Relaxed structures from a DFT study of these cases:
- a layer of atomic F on the Al-terminated γ-TiAl(110) surface; indices of the four-atom cell, 4.4 F atoms/nm²
- subsurface interstitial F under the Al-terminated γ-TiAl(110) surface; indices of the four-atom cell
- inward diffusion of F at the Al-terminated γ-TiAl(110) surface; indices of the four-atom cell
- outward diffusion of F at the Al-terminated γ-TiAl(110) surface; indices of the four-atom cell
- the transition state for diffusion of F into the Al-terminated γ-TiAl(110) surface; indices of the four-atom cell

They can include metastable forms, forms that only their symmetry keeps from distorting, and reference structures, such as a clean host or a free molecule. Many lattices were held, and may come from another functional. Learned potentials proposed many of the starting structures, and made any amorphous part.

A slab (30 Al, 3 F and 24 Ti atoms), relaxed in rev-vdW-DF2 with the first 18 atoms held:
57
Lattice="8.5959 0 0 -2.7507 7.9604 0 0 0 24.7" pbc="T T F"
Al 4.298 0 5.5
Al -0.459 1.327 5.5
Al 3.381 2.654 5.5
Al -1.375 3.98 5.5
Al 2.464 5.307 5.5
Al -2.292 6.634 5.5
Ti 1.92 0.663 6.904
Ti 5.759 1.99 6.904
Ti 1.003 3.317 6.904
Ti 4.842 4.644 6.904
Ti 0.086 5.97 6.904
Ti 3.925 7.297 6.904
Al 4.298 0 8.307
Al -0.459 1.327 8.307
Al 3.381 2.654 8.307
Al -1.375 3.98 8.307
Al 2.464 5.307 8.307
Al -2.292 6.634 8.307
Ti 1.916 0.662 9.741
Ti 5.752 1.981 9.719
Ti 1.008 3.315 9.732
Ti 4.836 4.649 9.716
Ti 0.088 5.973 9.729
Ti 3.931 7.296 9.734
Al 8.129 1.326 11.132
Al 3.403 2.656 11.114
Al 7.191 3.967 11.111
Al 2.462 5.311 11.132
Al 6.299 6.628 11.129
Al 1.562 7.959 11.111
Ti 1.943 0.671 12.495
Ti 5.759 1.949 12.508
Ti 1.083 3.281 12.464
Ti 4.846 4.667 12.497
Ti 0.127 6.05 12.472
Ti 3.926 7.298 12.532
F -0.042 4.462 13.913
Al 8.087 1.293 13.966
Al 3.422 2.669 13.954
Al 6.8 3.816 14.015
Al 2.596 5.345 14.003
Al 6.252 6.617 13.963
Al 1.558 7.918 13.965
Ti 1.939 0.657 15.213
Ti 1.078 3.292 15.346
Ti 5.747 1.898 15.494
Ti 4.85 4.674 15.543
Ti 0.109 5.992 15.455
Ti 4.002 7.312 15.507
Al -0.222 1.4 16.687
Al 2.37 5.25 16.735
Al -2.215 6.668 16.745
Al 3.265 2.646 16.791
Al 7.223 3.916 16.762
F 5.607 0.412 17.088
Al 1.094 7.802 17.069
F 3.476 1.3 18.168

A slab (30 Al, 3 F and 24 Ti atoms), relaxed in rev-vdW-DF2 with the first 18 atoms held:
57
Lattice="8.5959 0 0 -2.7507 7.9604 0 0 0 24.7" pbc="T T F"
Al 4.298 0 5.5
Al -0.459 1.327 5.5
Al 3.381 2.654 5.5
Al -1.375 3.98 5.5
Al 2.464 5.307 5.5
Al -2.292 6.634 5.5
Ti 1.92 0.663 6.904
Ti 5.759 1.99 6.904
Ti 1.003 3.317 6.904
Ti 4.842 4.644 6.904
Ti 0.086 5.97 6.904
Ti 3.925 7.297 6.904
Al 4.298 0 8.307
Al -0.459 1.327 8.307
Al 3.381 2.654 8.307
Al -1.375 3.98 8.307
Al 2.464 5.307 8.307
Al -2.292 6.634 8.307
Ti 1.921 0.665 9.722
Ti 5.757 1.99 9.733
Ti 1.006 3.318 9.737
Ti 4.842 4.644 9.732
Ti 0.086 5.97 9.736
Ti 3.922 7.296 9.728
Al 8.131 1.331 11.114
Al 3.384 2.663 11.12
Al -1.375 3.981 11.126
Al 2.461 5.307 11.124
Al 6.303 6.633 11.113
Al 1.546 7.957 11.118
Ti 1.931 0.674 12.474
Ti 5.748 1.989 12.519
Ti 1.007 3.32 12.517
Ti 4.849 4.652 12.518
Ti 0.081 5.968 12.531
Ti 3.911 7.297 12.495
Al 8.123 1.339 13.906
Al 3.383 2.669 13.935
Al 7.195 3.976 13.942
Al 6.3 6.64 13.904
Al 1.517 7.944 13.919
Al 2.462 5.316 13.955
Ti 1.92 0.68 15.214
Ti 0.986 3.357 15.341
Ti 3.957 7.329 15.303
Ti 5.788 1.972 15.359
Ti 4.888 4.682 15.371
Ti 0.104 5.969 15.424
Al -0.302 1.34 16.612
Al 6.257 6.687 16.634
Al 3.284 2.701 16.721
Al 2.593 5.347 16.658
F 5.633 0.447 16.923
Al 6.887 3.842 16.87
Al 1.122 7.857 17.001
F 0.003 4.427 17.104
F 3.58 1.401 18.104
